We ran r²SCAN on the Sn_Al defect in AlPd in P2_13, #198 (1-in-16 replacement) and found that its D(E) averaged from about 0.4 eV below to about 0.4 eV above E_F is 0.214 states/eV per atom.

When the Pt_Ta defect in M-type lutetium tantalate (1-in-4 replacement) is calculated with HSE06 (remark: doubtful: it includes the strain energy of another functional's geometry), the substitutional energy is 10.92 eV.

When the V_Ir^0 defect in IrNi3Si2 in Pmc2_1, #26 (24-atom supercell) is calculated with vdW-DF3-opt1, the D(E) averaged from about 0.4 eV below to about 0.4 eV above E_F is 0.321 states/eV per atom.

When AgCd2Cu3Si2Te8 in C2, #5 is calculated with HSEsol, the calculated bandgap is 1.14 eV.

We ran SCAN+rVV10 on the (10-10) surface of ScNi3Ga2 in P63/mmc (7.0 Å film) and found that its E_vac − E_F is 4.65 eV.

When AlAsNi5 in P4/mmm, #123 is calculated with r²SCAN, the D(E) averaged from about 0.4 eV below to about 0.4 eV above E_F is 0.369 states/eV per atom.

We ran PBEsol on BiCu4Sb3Sr4 in Imm2, #44 and found that its cell volume per atom is 25.6 Å³/atom.

When BeF3Rb in P2_12_12_1, #19 is calculated with HSE06, the calculated bandgap is 8.88 eV.

We ran r²SCAN on a (110)-oriented surface of ordered Ta0.6Nb0.4W in P2/m, #10 (slab thickness = 7.1 Å) (remark: doubtful) and found that its D(E) averaged from about 0.2 eV below to about 0.2 eV above E_F is 0.874 states/eV per atom.

We ran BLYP on Li6P2Se5Te3 in P1, #1 and found that its hole effective mass (harmonic mean over directions) is 1.012 m0 and its enthalpy of mixing ΔH_mix from the Pmn21 end members Li3PSe4 and Li3PTe4 is 2.849 meV/atom.

When Sn substituting for Ti in Ti2VO5 in C2/c (1 in 8) is calculated with r²SCAN, the substitutional energy is 4.99 eV.

When a (110)-oriented surface of AgInSn in F-43m, #216 (slab thickness = 4.7 Å) is calculated with GAM (remark: doubtful: it includes the strain energy of another functional's geometry), the surface formation energy is 0.26 J/m².